compound  space group  system  method  result
Zn7Al5  C2/m  -  DFT-r2SCAN  formation enthalpy 0.10 eV atom⁻¹
CuAl2Si2O7F2  Pnma  -  r2SCAN shifted to the HSE06 gap  na(589 nm) 1.60; refractive index for 589 nm light polarised parallel to the b-axis 1.63; refractive index along the c axis at 589 nm 1.58
SbP2O7  P21/c  -  DFT-r2SCAN  occupation n_5s per Sb atom 1.2; mean energy of the filled antimony 5s states measured from the valence band edge -7.00 eV; occupation n_5p per Sb atom 1.2; mean energy of the filled antimony 5p states measured from the valence band edge -6.37 eV; occupation n_3p per P atom 1.1; mean energy of the filled phosphorus 3p states measured from the valence band edge -6.29 eV
antiperovskite Yb3SnO  -  -  DFT-r2SCAN  ytterbium 5d density of states at the Fermi energy per eV per ytterbium atom 0.044; ytterbium 4f density of states at the Fermi energy per eV per ytterbium atom 0.59; tin 5s density of states at the Fermi energy per eV per tin atom 0.001; tin 5p density of states at the Fermi energy per eV per tin atom 0.019; oxygen 2p density of states at the Fermi energy per eV per oxygen atom 0.013
Ba2SnSbTe5  Cmc21  119Sn Mössbauer resonance  r2SCAN+rVV10  Sn IS vs. CaSnO3 or SnO2 2.56 mm/s; tin quadrupole splitting Δ 0.63 mm/s; EFG Vzz (Sn) -6.75 ×10²¹ V/m²; EFG asymmetry (Sn) 0.88
Sr3FeTa2O9  C2/m  -  r2SCAN+U  volumetric mass density 6.98 g/cc
La3PtCu2In3  P-62m  -  DFT-r2SCAN  magnitude of the Cu quadrupole coupling constant 37.1 MHz; highest NQR transition frequency for Cu 18.5 MHz; EFG Vzz (In) 5.30 ×10²¹ V/m²; EFG asymmetry (In) 0.44; magnitude of the In quadrupole coupling constant 99.0 MHz; highest NQR transition frequency for In 16.2 MHz
Mg3AuBi  P21/m  -  DFT-HSE06  theoretical band-gap energy 0.00 eV